r2SCAN run on Pd7Pt2 [P-31m] finished: normalized volume derivative of the magnetic moment, (V/M)(dM/dV) = 2.67, B = 199 GPa